First-principles data

gaseous Al(OH), name: hydroxoaluminium by ωB97M-V without VV10//ωB97X-D3(BJ) => dipole moment 0.77 D
BaPtCd2 in Cmcm, r2SCAN structure, axes a < c < b by r2SCAN + SOC => ballistic-limit conductance per cross-sectional area, current crossing the (001) plane 0.361 ×10¹⁵ S/m², ballistic-limit conductance per cross-sectional area, current crossing the (100) plane 0.430 ×10¹⁵ S/m², ballistic-limit conductance per cross-sectional area, current crossing the (010) plane 0.247 ×10¹⁵ S/m², ballistic-limit conductance per cross-sectional area, current crossing the (110) plane 0.415 ×10¹⁵ S/m², ballistic-limit conductance per cross-sectional area, current crossing the (101) plane 0.422 ×10¹⁵ S/m², ballistic-limit conductance per cross-sectional area, current crossing the (011) plane 0.343 ×10¹⁵ S/m²
gaseous CuH(hfac), name: (hexafluoroacetylacetonato)hydridocopper by ωB97M-V//ωB97X-D3(BJ) (remark: not checked against measurements) => vertical IP 10.05 eV, first adiabatic ionization energy (cation relaxes to a rearranged structure) 7.16 eV
OH/RuAl(110) adsorption system with a bare substrate, coverage 1.00 per nm², intact by r2SCAN+rVV10 => shortest bond from adsorbate O to surface Ru 2.23 Å, shortest bond from adsorbate O to surface Al 1.83 Å, maximum adsorption-induced O–H bond length change -0.011 Å
Cu2O(100) with bridging OH at an areal density of 5.6/nm², standing in for copper's native oxide, tetrakis(dimethylamido)hafnium adsorbed on a full inhibitor layer of ethanol (bound by EtOH + OH* → C2H5O* + H2O; 5.6 per nm²), less one molecule per cell,, 1.43 nm² cell, gas at 10 Pa by transition-state theory on optB88-vdW//r2SCAN+rVV10 (remark: not checked against measurements; with estimated vibrations) => log10 of the equilibrium fractional coverage of the molecular (non-dissociated) precursor state at 250 °C, ignoring its reactions -7.8
amorphous oxide with a metal composition of In:Ga:Zn = 1:3:2, O atom (bonded to 1 In and 2 Ga; 2.62 Å from the defect) at an O vacancy holding two H (charge 0; as two H on metals; the missing O was bonded to 1 Ga and 3 Zn; nearest metals Ga at 1.8 Å, Zn at 2.0 Å, Zn at 2.2 Å, Zn at 2.2 Å and Ga at 3.0 Å) by LAK on r2SCAN geometries (remark: such values missed their lab check; a learned potential made the glass; the sign means little, as η is near 1) => nuclear quadrupole coupling constant C_Q of ¹⁷O -4.51 MHz
gaseous AlCl2(NH3), name: amminedichloroaluminium by ωB97X-D3(BJ) => q_Hirshfeld(Al) 0.24 e, net charge on each Cl atom from Hirshfeld population analysis -0.28 e, Hirshfeld fragment charge of the coordinated ammonia molecule 0.32 e, Hirshfeld spin density on Al 0.78, Hirshfeld spin population per Cl atom 0.08, Hirshfeld spin on the ammonia ligand 0.07
coincidence interface of tetragonal WSi2(110) with Ta-terminated WC-type TaN(0001), matched at 4:9 surface cells, rotated by 0.2°, TaN strained by 3.1% and 2.3% by RPBE (remark: the same calculation in r2SCAN missed its lab check; an idealized interface) => W_adh 4.17 J m⁻²